| crystal | symmetry | case | method | remark | result |
|---|---|---|---|---|---|
| Ga3In3S2Te4 | Cm, #8 | two-dimensional (2D) nanosheet, 1 ML | rVV10 | - | cleavage energy 0.32 J/m^2 |
| L21 Co2FeGa | - | hafnium dopant on a gallium site, 25% Hf doping | rVV10 | - | mean density of states in a window of roughly ±0.4 eV centred on EF 0.602 states/eV per atom; degree of spin polarisation around EF -36.50 %; total spin moment per cell 20.45 μB; largest on-site spin moment 2.894 μB |
| dititanium nitride (Ti2N) | P-31m, #162 | (11-20) surface plane, film thickness 10.2 Å | DFT-r2SCAN | - | computed E_gap 0.00 eV |
| Ge2Ru7Si5 | P4/mmm, #123 | aluminum dopant on a silicon site (site 2 of 3), 10% Al doping | DFT-PBEsol | - | mean density of states in a window of roughly ±0.4 eV centred on EF 0.180 states/eV per atom |
| rock-salt ZrC | Fm-3m | Mn substituting for Zr, 1 in 16 | optB88-vdW | - | mean density of states in a window of roughly ±0.4 eV centred on EF 0.172 states/eV per atom; degree of spin polarisation around EF 0.30 %; total spin moment per cell 2.794 μB; largest on-site spin moment 2.590 μB |
| Co5FeNi12 (100) | Cmmm, #65 | film thickness 10.4 Å | r2SCAN+rVV10 | - | electron work function 4.80 eV |
| C14 Laves phase ScTc2 | P63/mmc | (10-10) surface, 13.5 Å film | WC | - | mean density of states in a window of roughly ±0.2 eV centred on EF 0.992 states/eV per atom |
| ordered Hg0.4Zn0.6S0.8Se0.2 (100) | I-4m2, #119 | film thickness 5.9 Å | DFT-PBEsol | - | conduction band minimum below the vacuum level 4.25 eV |
| Cl2HRb3 (10-10) | P-3m1, #164 | film thickness 11.7 Å | DFT-HSE06 | - | geometric slab thickness excluding atomic radii 10.86 Å; separation of the closest pair of atoms 2.789 Å |
| CHf4N (110) | I4_1md, #109 | film thickness 5.3 Å | DFT-r2SCAN | - | mean density of states in a window of roughly ±0.2 eV centred on EF 0.767 states/eV per atom |
| LiPo2Y (11-20) | R-3m, #166 | film thickness 13.1 Å | DFT-HSE06 | - | computed E_gap 1.63 eV |
| AsSc4Te4 (010) | C2/m, #12 | film thickness 8.0 Å | DFT-r2SCAN | - | γ_surf 0.80 J/m^2 |
| ordered ZrPdCuGa0.5Al0.5 | P-4m2, #115 | indium dopant on a palladium site, 12.5% In doping | r2SCAN+SOC | - | mean density of states in a window of roughly ±0.4 eV centred on EF 0.296 states/eV per atom |
| S2SnSr (010) | Pmn2_1, #31 | film thickness 11.8 Å | WC | - | computed E_gap 0.57 eV |
| Sc4Ru3Si | - | (110) film, about 9 Å thick (on the ordered crystal's own axes), with Ir for the outermost Ru | DFT-HSE06 | doubtful | mean density of states in a window of roughly ±0.2 eV centred on EF 0.471 states/eV per atom |
| Ag7Cu | P-1 | neutral Ag vacancy (site 4 of 4), 24-atom cell | DFT-HSE06 | doubtful: the k-mesh, or the interpolation on it, may be too coarse | mean density of states in a window of roughly ±0.4 eV centred on EF 0.214 states/eV per atom |
| SC16 gallium arsenide | Pa-3, #205 | tungsten dopant on a gallium site, 1 out of 16 | N12 | doubtful: it includes the strain energy of another functional's geometry | ΔE_sub 3.17 eV |
| KNa2ScBr6 | R3 | neutral Na vacancy (site 2 of 2), 40-atom cell, from the pure elements | vdW-DF-C09 | doubtful: it includes the strain energy of another functional's geometry | defect formation energy 4.24 eV |
| Au3TiZn3 | R-3, #148 | - | DFT-r2SCAN | doubtful | mean atomic volume 16.9 Å^3/atom |
| Mg8CuAuO10 | P4/m | - | DFT-PBEsol | - | E_form -2.22 eV/atom |
| Al6AsNSb4 | C2, #5 | bismuth dopant on an antimony site (site 1 of 4), 1 out of 16 | DFT-HSE06 | - | ΔE_sub 0.71 eV |
| Zr2Ta3C5 | C2/m | - | DFT-HSE06 | - | mean density of states in a window of roughly ±0.4 eV centred on EF 0.222 states/eV per atom |
| CoNi3Pt4Si8 | Pm, #6 | neutral platinum monovacancy (site 1 of 4), supercell size: 32 atoms | vdW-DF2 | - | mean density of states in a window of roughly ±0.4 eV centred on EF 0.279 states/eV per atom |
| V2MoSi | Ama2 | neutral Si vacancy, 32-atom cell | DFT-HSE06 | - | mean density of states in a window of roughly ±0.4 eV centred on EF 0.595 states/eV per atom |
| ordered Hg0.5Zn0.5S0.5Se0.5 | Pm, #6 | neutral sulfur monovacancy (next to 3 Hg and 1 Zn), pure-element reservoirs, 32-atom supercell | DFT-HSE06 | - | defect formation energy 1.57 eV |
| ordered CsCl0.25I0.75 | Cmmm, #65 | potassium dopant on a cesium site (next to 1 Cl and 5 I), 1 out of 16 | M06-HF | - | computed widest gap in the density of states around EF 9.169 eV; computed electronic gap between occupied and empty levels 9.169 eV |
| TiC2O6 | P21/c | Bi substituting for Ti, 1 in 4 | EV93 | - | computed widest gap in the density of states around EF 1.388 eV; computed electronic gap between occupied and empty levels 0.233 eV |
| AlMnV4 (110) | P4/mmm, #123 | film thickness 6.3 Å | DFT-r2SCAN | doubtful | mean density of states in a window of roughly ±0.2 eV centred on EF 0.727 states/eV per atom; degree of spin polarisation around EF 29.45 %; largest on-site spin moment 3.381 μB |
| ordered SnTe0.25S1.75 | P3m1, #156 | two-dimensional (2D) nanosheet, 1 ML | r2SCAN+D3(BJ) | - | computed direct gap Eg,dir 1.142 eV |
| Ag2Cu5 | I4/mmm, #139 | - | MACE-MPA-0 (machine-learned potential) | - | B0 110 GPa |
| As2Na2Th | P-3m1, #164 | neutral thorium monovacancy, pure-element reservoirs, 45-atom supercell | DFT-PBEsol | doubtful: the cell isn't fully relaxed | defect formation energy 7.39 eV |
| Mo2Nb3Ta3W4 | I4/mmm, #139 | - | N12 | - | mean density of states in a window of roughly ±0.4 eV centred on EF 0.754 states/eV per atom; alloy formation enthalpy from the P4/mmm parent compounds Ta3W2Mo and Nb3W2Mo 0.341 meV per atom |